First-principles data

At the DFT (r2SCAN) level, the Pd<sub>3</sub>Ag<sub>2</sub>Sn (001) surface (P2/m, No. 10) (6.9 Å film) shows a density of states within about 0.2 eV of the Fermi energy of 0.302 states/eV per atom.

At the DSH level, the Na_K⁰ defect (next to 4 As, 3 K, 3 Na and 1 Rb) in trigonal RbK₃Na₂As₂ (P3m1) (32-site supercell) shows a theoretical largest gap near E<sub>F</sub> of 1.112 eV and a theoretical HOMO-LUMO energy gap ΔE<sub>HL</sub> of 1.112 eV.

At the optPBE-vdW level, the double perovskite La<sub>2</sub>NiTiO<sub>6</sub> (010) surface (11.1 Å film) (remark: doubtful) shows a theoretical VBM–CBM gap of 0.80 eV.

According to r²SCAN+rVV10, FeTi<sub>2</sub>Si<sub>2</sub> (C2/m, No. 12) (remark: doubtful: it includes the strain energy of another functional's geometry) has a formation energy of -0.67 eV per atom.